Computed values

When Ca3Sb2S4Te2 in R-3m (+1.5% biaxial strain in the (0001) plane) is calculated with MACE-MPA-0+D3(BJ) (machine-learned potential) (remark: without LO-TO splitting), the highest Γ-point phonon frequency is 292 cm^-1. When wurtzite BeTe in P63mc, hexagonal (at a pressure of 1 GPa) is calculated with PET-OMat-S (machine-learned potential), the atomic volume is 22.4 Å³/atom. When calcium lead tungsten oxide (CaPb2WO6) in C2/m, monoclinic is calculated with DFT-r2SCAN, the atomic volume is 14.2 Å³/atom. When cesium tin cadmium telluride (Cs2SnCd2Te4) in C2/m, monoclinic is calculated with DFT (LDA), the formation energy from the elements is -0.65 eV per atom. When inverse perovskite Sr3SnO (+1.6% uniaxial deformation along [001], cell otherwise fixed) is calculated with DFT-r2SCAN, the average nearest-neighbour interatomic distance is 2.795 Å, the min. O–1NN distance is 2.573 Å and the maximum distance from O to its first-shell neighbors is 2.614 Å. When CaGa2SiN4 in I-42m, tetragonal is calculated with SevenNet-l3i5 (machine-learned potential), the atomic volume is 12.1 Å³/atom. When ordered In0.25Ga0.75P in R3m, rhombohedral is calculated with rSCAN (remark: doubtful: it includes the strain energy of another functional's geometry), the formation energy from the elements is -0.46 eV per atom. We ran r2SCAN+D3(BJ)-ATM on SbNbO4 in P21/c, monoclinic and found that its ε∞ (isotropic average) is 5.220 and its polarization-averaged long-wavelength refractive index is 2.285. In experiments on SbNbO4 (stibiocolumbite, Pna21), the refractive index is 2.42 (at 589 nm, least principal value).